| Compound | Symmetry | Theory | Calculated largest spacing between adjacent energy levels near the Fermi level [eV] | Calculated ε(lowest unoccupied) − ε(highest occupied) [eV] |
|---|---|---|---|---|
| Pb7S2Se5 | C2/m | DSH+SOC | 0.203 | 0.203 |
| Mg2SnSiAs4 | I-4 | RS-DDH | 1.723 | 1.723 |